Computed values

compound & space group & case & method & remark & largest lasting moment of a d shell in the paramagnet [μB] & largest instantaneous moment of a d shell [μB] \\
\hline
monoclinic zinc tungstate & - & point defect Mo$_{\mathrm{Zn}}$, 1 out of 4 & PBEsol+DMFT & - & 2.622 & 2.838 \\
V$_{2}$TaNbO$_{8}$(001) slab & No. 71 & 10.0 Å thin film & PBEsol+DMFT & - & 1.949 & 2.170 \\
Mn2FeB2 & P4/mbm & (101) surface, 5.1 Å film & PBEsol+DMFT & - & 3.409 & 3.598 \\
FePd$_{5}$Au$_{2}$ & No. 139 & - & PBEsol+DMFT & doubtful: differences from other cells or methods may come from unequal k-meshes, smearings or other settings & 3.254 & 3.336 \\